Simulation summary

Crystal & Space group & Case & Functional & Remark & Result \\
\hline
atomic Nb (isolated, charge 0) & - & lowest spin-unrestricted state found & scalar-relativistic r2SCAN & - & net number of unpaired spins 5; highest occupied orbital energy -3.63 eV \\
the gas-phase reaction CH3F → CH2F + H & - & - & a collision-limit estimate on CCSD(T)//PBE0-D3(BJ) & not checked against measurements & common logarithm of an upper bound on the high-pressure-limit rate constant in s⁻¹ at 200 °C -29.5; common logarithm of an upper bound on the high-pressure-limit rate constant in s⁻¹ at 300 °C -21.3; common logarithm of an upper bound on the high-pressure-limit rate constant in s⁻¹ at 400 °C -15.5 \\
WOCl4* on W(110) & - & - & optB88-vdW//rev-vdW-DF2 & the same calculation in rev-vdW-DF2 missed its lab check on binding energies; some starts fell apart, so it may be short-lived & harmonic Gibbs free energy of adsorption at 10 Pa and 200 °C -3.24 eV; harmonic Gibbs free energy of adsorption at 10 Pa and 300 °C -2.96 eV; harmonic Gibbs free energy of adsorption at 10 Pa and 400 °C -2.69 eV \\
α-Ga2O3 & R-3c & vacancy on O's site, charge +2, no free-carrier scattering, 1e20 defects/cm³, averaged over directions & r2SCAN + T-matrix and Boltzmann transport & this method missed its lab check on dopants that give free carriers; the defect's scattering is probably a little low; the change in the bonds probably reaches beyond the atoms calculated; a lower structure may have been missed; this charge state may not be the stable one & lattice thermal conductivity κ_L at 300 K for a boundary mean free path of 20 nm 5.40 W/mK; lattice thermal conductivity κ_L at 300 K for a boundary mean free path of 100 nm 8.06 W/mK; lattice thermal conductivity κ_L at 300 K for a boundary mean free path of 1000 nm 11.7 W/mK \\
the reaction 2 RhH(PF3)4(g) + 9 Al(CH3)3(g) + 7/2 H2(g) → Rh2Al9(s) + 8 PF3(g) + 18 CH3(g) + 9 CH4(g) & - & - & optB88-vdW//rev-vdW-DF2 & this method missed its lab check, putting depositions too far uphill & reaction energy (electronic) 24.94 eV; ΔG_rxn (200 °C, each gas at 1 bar) 11.18 eV; ΔG_rxn (300 °C, each gas at 1 bar) 8.58 eV; ΔG_rxn (400 °C, each gas at 1 bar) 6.05 eV \\
a-InGaZnO4 at a low density of 4.75 g/cm³ & - & O atom (bonded to 2 In and 1 Zn; 3.62 Å from the defect) at interstitial H (charge -1; as a hydroxyl; nearest metals Zn at 2.3 Å, In at 2.6 Å, In at 2.7 Å, In at 2.8 Å and Ga at 2.9 Å) & r²SCAN & not checked against measurements; a learned potential made the glass; metals trap two of the electrons, and in HSE06 such forms are almost never as stable as charge +1; includes a lasting rearrangement of the glass; without the cell's charged background, about 0.2 eV higher per unit of positive charge; with the core hole its sign may differ & O 1s binding energy shift in the initial-state approximation, relative to the O mean in the pristine film -0.33 eV; initial-state O 1s core-level shift (CLS) from the same atom's binding energy in the pristine structure 0.00 eV \\
the gas-phase reaction Mn(Me-amd)2 + H2O → Mn(OH)(Me-amd) + HMe-amd & - & Me-amd: N,N'-dimethylacetamidinato & CCSD(T)//PBE0-D3(BJ) & not checked against measurements & heat of reaction at 298 K (ΔH, negative if exothermic) 51.5 kJ/mol \\
amorphous Al2O3 with 7.2 OH per nm² & - & reaction OH* + Si(nBu)(OH)3 → C4H11O3Si* + H2O (Si(nBu)(OH)3 = butyltrihydroxysilane), 1.11 nm² cell, gas at 10 Pa & transition-state theory on rev-vdW-DF2//r2SCAN+rVV10 & this method missed its lab check on sticking probabilities; one patch of a glass that a learned potential made; the slab has a lower form; with estimated vibrations & Arrhenius activation energy of the reaction from the adsorbed state at 250 °C 0.65 eV; log10 of the rate constant from the adsorbed state in s⁻¹ at 250 °C 7.5; decadic logarithm of the reaction probability per incident molecule at 250 °C -1.8 \\
amorphous SiO2 with 4.1 OH groups/nm² & - & Si atom (in a molecule with no bond to the surface; bonded to N and 3 C) of intact adsorbed SiMe3(NMe2), coverage 0.69 per nm² & HSE06 ΔSCF on r2SCAN+rVV10 geometries & not checked against measurements; one small patch, and a learned potential made the glass; the surface is metastable, as it has a lower form & Si 2p3/2 binding energy shift with respect to Si bound to one N and 3 C in gaseous (dimethylamino)trimethylsilane 0.13 eV \\
zinc-blende AsGa & F-43m & As vacancy, charge 0, spin 1/2, about Cs symmetry, nucleus: Ga with 3 As at 2.48 to 2.49 Å, with the most spin & HSE & this charge is never the stable one; the isotropic part lacks core polarization & isotropic hyperfine parameter a(⁶⁹Ga) 2095 MHz; dipolar hyperfine coupling T(⁶⁹Ga) (A∥ = A_iso + 2T) 69.6 MHz \\
gas-phase dissociative electron attachment e⁻ + GeMe(OH)3 → Ge(OH)3 + CH3⁻ & - & - & CCSD(T)//ωB97X-D3(BJ) & not checked against measurements & E_th (thermochemical, 0 K) 3.51 eV \\
bare Cu(111) & - & reaction HfCp(NMe2)3 → C11H22HfN3* + H* (by C-H scission; HfCp(NMe2)3 = (cyclopentadienyl)tris(dimethylamido)hafnium) at a full inhibitor layer of methanesulfonic acid (bound by MeSO3H → CH3SO3* + ½ H2; 5.4 per nm²), less one molecule per cell,, 1.48 nm² cell & r2SCAN+rVV10 & not checked against measurements; an unconfirmed saddle; the inhibitors move aside, over an unknown barrier; the reference layer relaxed to a lower form & transition-state energy relative to the separated reactants -0.20 eV; ΔE‡ (from the adsorbed state) 0.66 eV; shift of the transition-state energy by the inhibitor, inhibited less uninhibited surface, each at its best site 0.45 eV \\